Calculated properties

crystal & space group & system & functional & remark & result \\
\hline
Bi$_{2}$La$_{2}$NiO$_{24}$Sr$_{4}$Ta$_{4}$Zn$_{3}$ & No. 2 & (010) slab, against: InP & band alignment (HSE06, as a correction to r2SCAN) & - & barrier for electrons from InP by HSE06 3.55 eV; barrier for holes from InP by HSE06 -0.21 eV; limiting barrier from InP by HSE06 at the most stable face -0.21 eV \\
Sr3As2S6 & R3c & - & optB86b-vdW & - & density 3.69 g/cm³; energy above competing phases 24 meV/atom \\
α-lanthanum sulfide & - & sulfur vacancy ($\mathrm{V_{S}}$) & a hydrogen-like model (on r2SCAN's band mass) & a hydrogen-like estimate & defect's donor level by HSE06, below the conduction-band bottom 0.02 eV; distance of the anion vacancy's deepest level from a band edge, by HSE06 0.07 eV \\
CaCsH$_{5}$Rb$_{2}$ & No. 71 & (120) slab & r2SCAN+rVV10 & - & surface energy 0.32 J/m² \\
CuIn5Te8 & P-42m & interstitial H & the study of a defect (r2SCAN+rVV10, against HSE06's band edges) & - & defect's formation energy in mid-gap, under the growth that favours it 1.31 eV \\
Ba2In2O5 & I4122 & (105) surface & DFT-r2SCAN & may be polar & surface energy 0.90 J/m² \\
IrLaNY$_{2}$ & No. 63 & (011) slab & DFT-r2SCAN & - & work function 3.04 eV \\
HoGaO3 & P63cm & (11-20) surface & DFT-r2SCAN & - & surface energy 0.95 J/m² \\
Co$_{2}$S$_{6}$Zr$_{9}$ & No. 189 & - & DFT-r2SCAN & - & density 5.14 g/cm³; energy above competing phases 159 meV/atom; cohesive energy 5.84 eV/atom; states at Fermi level 0.46 per eV per atom \\
BaCu & P63/mmc & - & r2SCAN+rVV10 & - & net moment 0.00 μB per atom \\
Fe$_{3}$MnO$_{8}$Zn$_{2}$ & No. 12 & - & r2SCAN+U & - & bulk modulus 180 GPa \\
NaNbF6 & R-3 & (0001) surface & band alignment in G0W0 (on r2SCAN's bands) & - & ionisation energy by G0W0 13.37 eV; electron affinity by G0W0 at the most stable face 3.23 eV \\